Calculated properties

formula  space group  case  functional  remark  result
PtGeTe  #29  (010) slab, t_film = 12.6 Å  PET-MAD-S 1.6 (machine-learned potential)  -  surface energy 0.59 J/m^2
AgCu5P  P4/mmm  -  DFT-r2SCAN  -  unit-cell edge length a 3.869 Å; lattice constant c 6.167 Å
ordered LaSe0.8S0.2  #139  (110) slab, t_film = 12.0 Å  DFT (LDA)  doubtful: it includes the strain energy of another functional's geometry  surface energy 0.69 J/m^2
ZnLiRbO2  #119  (100) slab, t_film = 3.5 Å  DFT-PBEsol  -  electron affinity (EA) 2.00 eV
ZnSiO3 ilmenite  -  substitutional B on the Si site (BSi), 1 of 8 replaced  DFT-HSE06  -  calculated largest gap near EF 4.740 eV; calculated HOMO-LUMO gap 0.000 eV; total magnetic moment per cell 1 Bohr magnetons; maximum spin magnetic moment on a single atom 0.232 Bohr magnetons
Ti2Mn2Ir2GaSi  P-4m2  Sn substituting for Si, 1 in 4  DFT-PBEsol  -  electronic DOS in a window of about ±0.4 eV centered on the Fermi energy 0.733 states/eV per atom; spin polarisation near the Fermi level -38.87 %; total magnetic moment per cell 3.123 Bohr magnetons; maximum spin magnetic moment on a single atom 0.522 Bohr magnetons
ZrY5Sb6  #12  neutral Sb vacancy (VSb) (site 2 of 2), simulation box of 36 atoms  MGGAC  -  electronic DOS in a window of about ±0.4 eV centered on the Fermi energy 0.314 states/eV per atom
SnGa5Ti4  #83  -  DFT-PBEsol  -  V/N 15.9 Å3/atom